Crystal & Symmetry & System & Functional & Result \\
\hline
W3Ge2Si4 & C2/m & - & DFT-LDA & lowest optical-branch frequency at the BZ center (negative for an imaginary mode) 122.3 1/cm \\
wurtzite MgO & - & neutral point defect H_i, magnesium-rich, 36 atoms/cell & PET-OMat-S (machine-learned potential) & formation energy 1.97 eV \\